{"formula": "initially clean α-Al2O3(1-102) surface with 6.6 O atoms per nm² each replaced by 2 Cl", "case": "reaction O(surface) + 2 HCl(g) → 2 Cl(surface) + H2O(g), periodic surface cell, 1.22 nm² in area", "xc": "r²SCAN+rVV10", "remark": "not checked against measurements; a rebuilt layer, which a real surface needn't reach", "average ΔE of reaction over the coverage range from zero to the present coverage [eV]": -0.64, "mean energy of reaction for raising the coverage from 4.1 per nm² to this value [eV]": 0.23}
{"formula": "Cl/InP(110) with 10.9 Cl atoms nm⁻² adsorbed on the originally clean surface", "case": "reaction Cl(g) → Cl(surface), periodic surface cell, 1.47 nm² in area", "xc": "rev-vdW-DF2//r²SCAN+rVV10", "remark": "r2SCAN+rVV10 missed its lab check on metals; a rebuilt layer, which a real surface needn't reach", "average ΔE of reaction over the coverage range from zero to the present coverage [eV]": -3.02}
{"formula": "initially clean SrO-ended tetragonal SrTiO3(001) slab in which 0.8 O nm⁻² have each been replaced by 2 Br", "case": "reaction O(surface) + 2 HBr(g) → 2 Br(surface) + H2O(g), periodic surface cell, 1.21 nm² in area", "xc": "rev-vdW-DF2//r²SCAN+rVV10", "remark": "not checked against measurements", "average ΔE of reaction over the coverage range from zero to the present coverage [eV]": -3.60}
{"formula": "initially bare (110) surface of rutile GeO2 after exchanging 3.7 oxygen atoms per square nanometer for 2 fluorine atoms apiece", "case": "reaction O(surface) + F2(g) → 2 F(surface) + 1/2 O2(g), periodic surface cell, 1.07 nm² in area", "xc": "RPBE//r²SCAN+rVV10", "remark": "not checked against measurements; sensitive to the slab's thickness", "average ΔE of reaction over the coverage range from zero to the present coverage [eV]": -3.80}